DFT results

Q: What does r2SCAN give for polar orthorhombic (Pca21) Hf0.5Zr0.5O2 ((001) film at -3% biaxial strain, one quasi-random Hf16Zr16O64 cell, uniform polarization reversal with oxygen crossing the cation planes, through Pbcm) (remark: the same calculation in r2SCAN+rVV10 missed its lab check; real films switch at far lower fields)?
A: The intrinsic coercive field from the path's steepest slope (forward) is 19.1 MV/cm and the intrinsic coercive field from the path's steepest slope (backward) is 19.1 MV/cm.

Q: What does PBEsol give for polar orthorhombic Hf0.5Zr0.5O2 (space group 29) with cation-site Sm at 6.25% and compensating O vacancies on 1.56% of the O sublattice (unstressed, a single quasi-random Hf15Zr15Sm2O63 supercell, uniform P reversal in which polar and spacer layers trade places) (remark: the same calculation in r2SCAN+rVV10 missed its lab check; real films switch at far lower fields)?
A: The intrinsic coercive field from the path's steepest slope (forward) is 10.4 MV/cm and the intrinsic coercive field from the path's steepest slope (backward) is 7.0 MV/cm.

Q: What does PBEsol give for o-HfO2 (Pca2₁, polar) with 1.56% of O sites vacant and uncompensated ((111) film at +2% biaxial strain, Hf32O63 cell, uniform polarization reversal with the polar and spacer layers swapping roles) (remark: the same calculation in r2SCAN+rVV10 missed its lab check; another path to the same state is lower; real films switch at far lower fields)?
A: The intrinsic coercive field from the path's steepest slope (forward) is 15.4 MV/cm and the intrinsic coercive field from the path's steepest slope (backward) is 13.8 MV/cm.

Q: What does LDA give for P6_3mc AlN (biaxially strained (+2%) (0001) film, coherent polarization reversal through the layered hexagonal phase) (remark: the same calculation in r2SCAN+rVV10 missed its lab check; real films switch at far lower fields)?
A: The intrinsic coercive field from the path's steepest slope (forward) is 27.5 MV/cm and the intrinsic coercive field from the path's steepest slope (backward) is 27.4 MV/cm.

Q: What does r2SCAN+rVV10 give for polar orthorhombic (Pca21) ZrO2 with Ni on 3.12% of the cation sites and compensating vacancies on 1.56% of the O sites (stress-free, one quasi-random Zr31NiO63 cell, uniform polarization reversal through the tetragonal structure) (remark: this method missed its lab check; probably an upper bound; real films switch at far lower fields)?
A: The intrinsic coercive field from the path's steepest slope (forward) is 10.4 MV/cm and the intrinsic coercive field from the path's steepest slope (backward) is 8.9 MV/cm.

Q: What does r2SCAN+rVV10 give for cation–anion codoped Pca2₁ HfO2 (Sc on 12.5% of cation sites, F on 6.25% of anion sites) (zero stress, single Hf28Sc4O60F4 SQS, homogeneous polarization switching via Pbcm, O ions crossing the cation planes) (remark: this method missed its lab check; real films switch at far lower fields)?
A: The intrinsic coercive field from the path's steepest slope (forward) is 16.2 MV/cm and the intrinsic coercive field from the path's steepest slope (backward) is 16.3 MV/cm.

Q: What does r2SCAN+rVV10 give for polar orthorhombic HfO2 (space group 29) with cation-site Mn at 6.25% and compensating O vacancies on 3.12% of the O sublattice (zero stress, single Hf30Mn2O62 SQS, homogeneous polarization switching via Pbcm, O ions crossing the cation planes) (remark: this method missed its lab check; real films switch at far lower fields)?
A: The intrinsic coercive field from the path's steepest slope (forward) is 17.7 MV/cm and the intrinsic coercive field from the path's steepest slope (backward) is 17.7 MV/cm.

Task: estimate the PBEsol result for polar o-phase ZrO2 (Pca2_1) doped with Sc on 6.25% of cation sites, with 1.56% of the O sites vacant for charge compensation and a further 1.56% vacant uncompensated (unstressed, a single quasi-random Zr30Sc2O62 supercell, uniform P reversal in which polar and spacer layers trade places) (remark: the same calculation in r2SCAN+rVV10 missed its lab check; real films switch at far lower fields).
Answer: intrinsic coercive field from the path's steepest slope (forward) 8.3 MV/cm and intrinsic coercive field from the path's steepest slope (backward) 6.6 MV/cm

Q: What does r2SCAN give for HfO2 (Pca2₁) doped with Ti at 6.25% of the cation sublattice (Hf30Ti2O64 SQS (one configuration), (111) film strained biaxially by 0%, collective polarization reversal, o-t-o path) (remark: the same calculation in r2SCAN+rVV10 missed its lab check; the tetragonal structure is distorted; real films switch at far lower fields)?
A: The intrinsic coercive field from the path's steepest slope (forward) is 16.5 MV/cm and the intrinsic coercive field from the path's steepest slope (backward) is 16.8 MV/cm.

Task: estimate the r2SCAN result for polar orthorhombic ZrO2 (space group 29) with cation-site Gd at 6.25% and compensating O vacancies on 1.56% of the O sublattice (Zr30Gd2O63 SQS (one configuration), (111) film strained biaxially by +1%, collective polarization reversal, o-t-o path) (remark: the same calculation in r2SCAN+rVV10 missed its lab check; the tetragonal structure is distorted; real films switch at far lower fields).
Answer: intrinsic coercive field from the path's steepest slope (forward) 7.0 MV/cm and intrinsic coercive field from the path's steepest slope (backward) 4.9 MV/cm

Task: estimate the r2SCAN result for polar orthorhombic ZrO2 (space group 29) with cation-site Sm at 6.25% and compensating O vacancies on 1.56% of the O sublattice (cell relaxed to zero stress, single Zr30Sm2O63 SQS, all units switched together via the tetragonal structure) (remark: the same calculation in r2SCAN+rVV10 missed its lab check; real films switch at far lower fields).
Answer: intrinsic coercive field from the path's steepest slope (forward) 7.4 MV/cm and intrinsic coercive field from the path's steepest slope (backward) 4.2 MV/cm

Q: What does r2SCAN give for wurtzite GaN with Y on 16.7% of the cation sites ((0001) film at -1% biaxial strain, one quasi-random Ga40Y8N48 cell, uniform polarization reversal through the layered hexagonal structure) (remark: the same calculation in r2SCAN+rVV10 missed its lab check; real films switch at far lower fields)?
A: The intrinsic coercive field from the path's steepest slope (forward) is 39.4 MV/cm and the intrinsic coercive field from the path's steepest slope (backward) is 39.0 MV/cm.

Q: What does LDA give for polar orthorhombic (Pca21) Hf0.5Zr0.5O2 with La on 6.25% of the cation sites and compensating vacancies on 1.56% of the O sites ((001) film at -3% biaxial strain, one quasi-random Hf15Zr15La2O63 cell, uniform polarization reversal with the polar and spacer layers swapping roles) (remark: the same calculation in r2SCAN+rVV10 missed its lab check; real films switch at far lower fields)?
A: The intrinsic coercive field from the path's steepest slope (forward) is 10.9 MV/cm and the intrinsic coercive field from the path's steepest slope (backward) is 3.7 MV/cm.

Task: estimate the PBEsol result for polar orthorhombic (Pca21) Hf0.5Zr0.5O2 with Sc on 6.25% of the cation sites and compensating vacancies on 1.56% of the O sites ((001) film at +2% biaxial strain, one quasi-random Hf15Zr15Sc2O63 cell, uniform polarization reversal with the polar and spacer layers swapping roles) (remark: the same calculation in r2SCAN+rVV10 missed its lab check; real films switch at far lower fields).
Answer: intrinsic coercive field from the path's steepest slope (forward) 29.6 MV/cm and intrinsic coercive field from the path's steepest slope (backward) 24.9 MV/cm

Task: estimate the r2SCAN+rVV10 result for HfO2 (Pca2₁) doped with Ce at 25% of the cation sublattice (zero stress, single Hf24Ce8O64 SQS, homogeneous polarization switching via Pbcm, O ions crossing the cation planes) (remark: this method missed its lab check; real films switch at far lower fields).
Answer: intrinsic coercive field from the path's steepest slope (forward) 14.4 MV/cm and intrinsic coercive field from the path's steepest slope (backward) 14.2 MV/cm

Task: estimate the LDA result for polar orthorhombic (Pca21) ZrO2 with Mg on 3.12% of the cation sites and compensating vacancies on 1.56% of the O sites ((001) film at -3% biaxial strain, one quasi-random Zr31MgO63 cell, uniform polarization reversal through the tetragonal structure) (remark: the same calculation in r2SCAN+rVV10 missed its lab check; real films switch at far lower fields).
Answer: intrinsic coercive field from the path's steepest slope (forward) 11.3 MV/cm and intrinsic coercive field from the path's steepest slope (backward) 11.4 MV/cm

Task: estimate the LDA result for polar orthorhombic HfO2 doped with 12.5% Ce (cation-site basis), dopant-ordered by filling adjacent cation planes perpendicular to the Pca2_1 c axis in turn (uniform switching with interconversion of polar and spacer layers, Hf28Ce4O64 supercell, no external stress) (remark: the same calculation in r2SCAN+rVV10 missed its lab check; another path to the same state is lower; real films switch at far lower fields).
Answer: intrinsic coercive field from the path's steepest slope (forward) 18.2 MV/cm and intrinsic coercive field from the path's steepest slope (backward) 18.1 MV/cm

Q: What does r2SCAN+rVV10 give for polar orthorhombic (Pca21) ZrO2 with Ta on 3.12% of the cation sites and N on 1.56% of the anion sites (stress-free, one quasi-random Zr31TaO63N cell, uniform polarization reversal with the polar and spacer layers swapping roles) (remark: this method missed its lab check; another path to the same state is lower; real films switch at far lower fields)?
A: The intrinsic coercive field from the path's steepest slope (forward) is 15.6 MV/cm and the intrinsic coercive field from the path's steepest slope (backward) is 14.8 MV/cm.

Task: estimate the r2SCAN+rVV10 result for wurtzite AlN with Sc on 16.7% of the cation sites ((0001) film at 0% biaxial strain, one quasi-random Al40Sc8N48 cell, uniform polarization reversal through the layered hexagonal structure) (remark: this method missed its lab check; real films switch at far lower fields).
Answer: intrinsic coercive field from the path's steepest slope (forward) 30.7 MV/cm and intrinsic coercive field from the path's steepest slope (backward) 30.8 MV/cm

Task: estimate the r2SCAN+rVV10 result for wurtzite Al0.75Sc0.25N with B on 8.33% of the cation sites ((0001) film at -3% biaxial strain, one quasi-random Al32Sc12B4N48 cell, uniform polarization reversal through the layered hexagonal structure) (remark: this method missed its lab check; real films switch at far lower fields).
Answer: intrinsic coercive field from the path's steepest slope (forward) 32.3 MV/cm and intrinsic coercive field from the path's steepest slope (backward) 32.8 MV/cm

Task: estimate the PBEsol result for polar orthorhombic (Pca21) Hf0.5Zr0.5O2 with Al on 6.25% of the cation sites and compensating vacancies on 1.56% of the O sites (stress-free, one quasi-random Hf15Zr15Al2O63 cell, uniform polarization reversal with the polar and spacer layers swapping roles) (remark: the same calculation in r2SCAN+rVV10 missed its lab check; real films switch at far lower fields).
Answer: intrinsic coercive field from the path's steepest slope (forward) 9.4 MV/cm and intrinsic coercive field from the path's steepest slope (backward) 6.1 MV/cm

Task: estimate the r2SCAN result for ZrO2 (Pca2₁) doped with Ce at 6.25% of the cation sublattice (+2% biaxially strained (111) film, disorder represented by a single Zr30Ce2O64 SQS, concerted polarization flip via Pbcm as the oxygens pass between cations from one side of their plane to the other) (remark: the same calculation in r2SCAN+rVV10 missed its lab check; real films switch at far lower fields).
Answer: intrinsic coercive field from the path's steepest slope (forward) 14.6 MV/cm and intrinsic coercive field from the path's steepest slope (backward) 14.8 MV/cm

Task: estimate the LDA result for polar orthorhombic HfO2 (space group 29) with cation-site Ca at 3.12% and compensating O vacancies on 1.56% of the O sublattice (-3% biaxially strained (111) film, disorder represented by a single Hf31CaO63 SQS, concerted polarization flip via Pbcm as the oxygens pass between cations from one side of their plane to the other) (remark: the same calculation in r2SCAN+rVV10 missed its lab check; real films switch at far lower fields).
Answer: intrinsic coercive field from the path's steepest slope (forward) 17.4 MV/cm and intrinsic coercive field from the path's steepest slope (backward) 22.1 MV/cm

Task: estimate the r2SCAN result for polar orthorhombic (Pca21) HfO2 ((011) film at +3% biaxial strain, uniform polarization reversal with the polar and spacer layers swapping roles) (remark: the same calculation in r2SCAN+rVV10 missed its lab check; real films switch at far lower fields).
Answer: intrinsic coercive field from the path's steepest slope (forward) 5.9 MV/cm and intrinsic coercive field from the path's steepest slope (backward) 5.9 MV/cm